DFT results

When an O atom (bonded to 2 Ga and 1 Zn at 1.82 to 2.13 Å) in a-In–Ga–Zn–O with cation ratio In:Ga:Zn = 1:3:2 (pristine, quenched model 1) is calculated with r2SCAN with semicore states (remark: such values missed their lab check; a learned potential made the glass), the ¹⁷O QCC (C_Q) is 4.85 MHz.
When the reaction MoCl5 → MoCl4* + Cl* at a full inhibitor layer of aniline (bound by aniline + OH* → C6H6N* + H2O; 4.5 per nm²) on amorphous Al2O3 with 7.2 OH per nm² (1.11 nm² cell, gas at 10 Pa) is calculated with transition-state theory on HSE06-D3(BJ)//r2SCAN+rVV10 (remark: not checked against measurements; a structure isn't fully relaxed; from a constrained structure, not a true saddle; its electronic state is in doubt; one patch of a glass that a learned potential made; the final products' energy is unknown; the slab has a lower form; with estimated vibrations), the log₁₀ of the net reaction rate per surface site (s⁻¹) at 250 °C, side reactions ignored is -28.6, the log₁₀ of the net reaction rate per surface site (s⁻¹) at 400 °C, side reactions ignored is -22.8 and the log₁₀ of the net reaction rate per surface site (s⁻¹) at 550 °C, side reactions ignored is -19.0.
We ran HSE06 on the complex formed by a Na atom occupying a Zn lattice site and interstitial H in wurtzite ZnO (ground-state configuration in each charge state) (remark: not checked against measurements) and found that its relaxation volume in charge state 0 is 9.4 Å³, its rate of change of formation energy with (001) in-plane biaxial tensile strain at charge 0 is -89 meV/%, its strain derivative of the defect formation energy for uniaxial stress along [100] (tensile strain positive), charge state 0, minimum over defect orientations is -33 meV/% and its strain sensitivity of the defect formation energy under [100] uniaxial tensile stress, signed maximum over orientations (q = 0) is -21 meV/%.
When the electron-attachment-induced cleavage of vapor-phase MoH(CO)2 into neutral Mo(CO)2 and the atomic hydrogen anion is calculated with ωB97M-V//ωB97X-D3(BJ) (remark: not checked against measurements; a ground state's spin is unsure), the Eth (thermochemical, 0 K) is 2.08 eV.
We ran RPBE + Boltzmann transport with electron-phonon scattering on dhcp La (remark: the structure isn't fully relaxed; the lattice has imaginary phonons at 295 K in one or more functionals; the mean free path is too short for Boltzmann transport to be reliable) and found that its a-axis phonon-limited resistivity at 295 K is 137 uOhm cm, its ρph along the c axis at 295 K is 88.3 uOhm cm, its phonon-limited resistivity 3/Tr(σ) at 295 K is 115 uOhm cm and its λ_mfp at 295 K, from ρλ/ρe-ph is 1.10 nm.
When the gas-phase reaction CH3CH2SH + SiCl(OSiH3)3 → HCl + Si(OSiH3)3(SCH2CH3) (second reactant: a molecular model of a chloride; surface modeled: silica) is calculated with ωB97M-V//ωB97X-D3(BJ), the Eckart tunnelling correction κ for the highest-energy TS at 100 °C is 1, the Eckart tunnelling correction κ for the highest-energy TS at 200 °C is 1, the Eckart tunnelling correction κ for the highest-energy TS at 300 °C is 1 and the Eckart tunnelling correction κ for the highest-energy TS at 400 °C is 1.
When C on O's site next to Ge on Si's site in α-quartz SiO2 [P3221] (charge -1, spin 1/2, about C1 symmetry, nucleus: O with 2 Si at 1.61 to 1.62 Å, 3.53 Å from the atom with the most spin) is calculated with HSE06, the smallest-magnitude principal value of the ¹⁷O hyperfine tensor is -2.45 MHz, the intermediate-magnitude principal value of the ¹⁷O hyperfine tensor is -2.49 MHz, the oxygen-17 hyperfine interaction tensor eigenvalue farthest from zero is -4.59 MHz and the core-polarisation term of the isotropic ¹⁷O HFCC is 0.35 MHz.
We ran PBEsol ΔSCF on r2SCAN+rVV10 geometries on a Cl atom (in ClP; bonded to P) of reacted PCl3 (split into ClP (on O and Ru) and 2 × Cl (on Ru)) on Ru(0001)-(2×2) with 0.25 ML of O in hcp sites (adsorbed at an areal density of 0.99/nm²) (remark: its lab check passed, but had no case like this; other products may be lower) and found that its EB(Cl 2p3/2) (EF = 0, calibrated to one experimental line) is 198.62 eV.
When substitutional N on the O site in amorphous Ga-Zn-O (Ga:Zn = 2:1) (O position with first-shell Ga at 1.86, 1.92, 2.02 Å in the undefected host, EF at the CB minimum, (1/2)N2 and (1/2)O2 as energy references) is calculated with HSE06 (remark: a learned potential made the glass; not checked against measurements, and a related check on crystals missed; one site in one model), the defect formation energy, q = -1 is 3.17 eV.
We ran ωB97M-V/SMD//B3LYP-D4 on HF attack on SiH3-H with Si–H cleavage in water (3 extra explicit H2O, [etchant] = 1 M, associative pathway) (remark: this method missed its lab check) and found that its activation free energy at 25 °C (largest rise from the reactants or any earlier minimum) is 83.5 kJ mol⁻¹, its log10 of the per-bond transition state theory rate in s⁻¹ at 25 °C in 1 M etchant is -1.8 and its log_10 of the per-bond second-order Eyring rate constant (M⁻¹ s⁻¹) at 25 °C in the dilute limit is -1.8.
We ran LDA on wurtzite GaN containing 50 at.% scandium relative to total cations ((0001) film, +2% biaxial strain, Ga24Sc24N48 SQS cell, homogeneous polarization switching via the h-BN-like structure) and found that its half the switched polarization along c is 77.7 μC/cm².
When a surface Hf atom (bonded to 6 O, and to S of the adsorbate; 1.8 Å below the adsorbate-free surface's top heavy atom) beside intact adsorbed MeSH on hydroxylated monoclinic HfO2(-111) surface (2.3 terminal OH/nm², 2.3 bridging OH/nm²) (adsorbed at an areal density of 0.76/nm²) is calculated with PBEsol ΔSCF on r2SCAN+rVV10 geometries (remark: its lab check passed, but had no case like this; its calibration, in a metal, may not carry over; less sure for a transition metal in a compound), the Hf 4f7/2 XPS binding energy referred to the vacuum level of the surface before adsorption and calibrated to a single measured peak is 21.07 eV.
We ran r²SCAN on F-43m 3C-SiC with 0.926% In occupancy of the C site (4.5×10²⁰ cm⁻³) (periodic neutral impurities, r2SCAN lattice of the undoped host, spin-orbit coupling neglected) (remark: not checked against measurements) and found that its calculated mean energy of the majority-spin In p level in the gap (above the valence band edge) is 1.21 eV, its calculated bottom of the majority-spin In p level in the gap (above the valence band edge) is 1.16 eV, its calculated top of the majority-spin In p level in the gap (above the valence band edge) is 1.27 eV, its filling fraction of the majority-spin In p impurity level within the gap is 100 % and its share on In of the majority-spin In p level in the gap is 30 %.
We ran LAK on r2SCAN geometries on crystalline InGaZnO4 (R3m) at a substitutional S doping level of 3.1×10²¹/cm³ (O-site fraction 6.25%) (crystal with Ga and Zn in separate layers, periodic array of neutral dopants, site beside 1 Ga and 3 Zn, at the undoped r2SCAN lattice, site symmetry 3m, no spin-orbit coupling) (remark: not checked against measurements; another form is close in energy, and other methods may prefer it) and found that its conduction band velocity renormalization v/v_undoped at the nominal Fermi level for one electron per dopant (corrected for Brillouin-zone folding) is 1, its unfolded conduction-band spectral weight at the Fermi level expected for one electron per dopant is 92 %, its S character of the CB (at EF for 1 e⁻ per dopant) is 2.4 % and its pre-doping CB weight on the replaced atom at EF for 1 e⁻ per dopant is 2.6 %.
We ran rev-vdW-DF2//r2SCAN+rVV10 on the reaction F(g) → F(surface) on F-adsorbed RuAl(110) (θ = 12.0 F/nm², initially adsorbate-free surface) (periodic surface cell, 1.00 nm² in area) (remark: r2SCAN+rVV10 missed its lab check; a rebuilt layer, which a real surface needn't reach; r2SCAN+rVV10's magnetism here may be an artefact) and found that its avg. reaction energy, zero to current coverage is -5.25 eV.
We ran ωB97M-V/SMD//B3LYP-D4 with no outer waters on [CoCl(H2O)5]²⁺(aq) (singlet with an octahedral ligand arrangement) and found that its net atomic charge of cobalt from intrinsic atomic orbitals is 1.43 e, its Knizia IAO charge on the ligated Cl atom is -0.53 e, its average IAO charge per water ligand is 0.22 e and its IAO charge on the most positive H is 0.458 e.
We ran LC-ωPBE-D3(BJ)/SMD//B3LYP-D4 on the aqueous cleavage of the Si-Si bond of SiF-Si under the dimer of a nine-atom cage cut from Si(100) and capped with H (a cluster model of silicon) by F⁻ (3 extra explicit H2O, [etchant] = 1 M, associative pathway) (remark: this method missed its lab check) and found that its relative Gibbs energy of the pre-reactive complex (25 °C, separated reactants as zero) is 32.6 kJ mol⁻¹, its G_rel of the 1st intermediate (adduct, T = 25 °C, referenced to separated reactants) is 31.3 kJ mol⁻¹, its ΔG(separated reactants → Int2) at 25 °C, with the bond cleaved and a new substituent on the central atom is 79.3 kJ mol⁻¹, its relative Gibbs energy of IM3 at 25 °C (bond broken, new group bound to the center, separated reactants = 0) is 84.5 kJ mol⁻¹, its Gibbs free energy of the fourth transition state (H transfer) relative to the separated reactants at 25 °C is 79.2 kJ mol⁻¹ and its free energy of the product complex with respect to the isolated reactants at 25 °C is -66.9 kJ mol⁻¹.
We ran HISS on the complex of F with a Ge dangling bond (three Ge neighbors) in the vicinity of the Ge(001)/SiO2 interface (located in Ge, interface 1 at a distance of 0.7 Å) (remark: one site in one model; the site was built around H, so may be tight; a lower structure may be missing; not checked against measurements) and found that its ΔE_pass (molecular F2 reference, EF at Ge midgap, negative if exothermic) is -3.75 eV and its ΔE_pass (from HF, 1/2 H2 released, EF at Ge midgap, negative if exothermic) is -0.71 eV.
We ran r2SCAN+rVV10 on the reaction Si-CH3 + HF → Si-F + CH4 of one molecule with one Si-CH3 bond in hydrogenated amorphous silicon carbonitride (SiCN:H) with 39% H (modelled as Si36N22C28H54) (at one 1.86 Å bond picked as typical, with the attacked Si bonded to 3 N and 1 C, and the leaving C to 3 H and 1 Si at angles of 109°, 112° and 113° to the bond) (remark: barely checked against measurements; the glass is a bond-switching model; probably about 0.2 eV too low, to judge by coupled cluster on molecules) and found that its transition-state energy relative to the gas-phase molecule and pristine glass is 1.33 eV and its activation barrier ΔE‡ referenced to the molecule's most stable precursor state at the bond is 1.85 eV.
We ran transition-state theory on RPBE//r2SCAN+rVV10 on the reaction AsH2* → AsH* + H* (decomposition of an adsorbed fragment; the group's H moves to a surface As atom that is three or more bonds from its site, and its As atom bonds to a surface As atom that is three or more bonds from its site) at two bonded surface atoms (Ga-AsH2 and As-H) on otherwise unpassivated GaAs(110) surface (slab model with a 1.35 nm² lateral cell) (remark: r2SCAN+rVV10 missed its lab check on barriers; a lower path may exist) and found that its common logarithm of the reaction rate constant over the barrier (s⁻¹) at T = 400 °C is 1.2, its common logarithm of the reaction rate constant over the barrier (s⁻¹) at T = 550 °C is 3.3 and its common logarithm of the reaction rate constant over the barrier (s⁻¹) at T = 700 °C is 4.8.
When CH3 adlayer on the Al/Ir-terminated IrAl(110) surface (slab area 1.02 × 10⁻¹⁴ cm² per cell) is calculated with optB88-vdW//rev-vdW-DF2 (remark: not checked against measurements; the surface itself rearranges; at best metastable in rev-vdW-DF2; a forced packing, past saturation), the average E_ads at 13.7 adsorbates/nm², negative for exothermic adsorption is -0.92 eV.
We ran ωB97M-V//ωB97X-D3(BJ) on the gas-phase dissociation BMeI⁺ → BMe + I⁺ (remark: not checked against measurements) and found that its dissociation energy at 0 K is 6.19 eV.
When CH3NH2* → CH2NH2* + H* on the Ni/Si-terminated NiSi(010) surface (lattice parameters b < a < c) is calculated with harmonic transition-state theory on rev-vdW-DF2 (remark: this method missed its lab check on barriers), the log10 of the forward rate constant in s⁻¹ at 200 °C is -0.8, the log10 of the forward rate constant in s⁻¹ at 300 °C is 1.5, the log10 of the forward rate constant in s⁻¹ at 400 °C is 3.1, the log10 of the reverse rate constant in s⁻¹ at 300 °C, per site at unit coverages is -1.8 and the log10 γ at 300 °C, γ = reaction probability per gas-surface collision is -3.5.
We ran HSE06 on interstitial P in zinc-blende InSb [F-43m] and found that its minimum P–In interatomic distance in charge state +1 is 2.46 angstrom.